crystal  case  method  remark  ¹⁷O NMR quadrupolar coupling parameter C_Q [MHz]
amorphous InGaZnO4 of low density (5.24 g/cm³)  O atom (bonded to 2 In and 1 Zn; 3.83 Å from the defect) at an O vacancy (charge 0; the missing O was bonded to 1 In, 1 Ga and 1 Zn; nearest metals Ga at 1.5 Å, In at 1.9 Å, Zn at 3.0 Å, Zn at 3.4 Å and Zn at 3.7 Å)  HSE06 on r2SCAN geometries  such values missed their lab check; a learned potential made the glass  5.15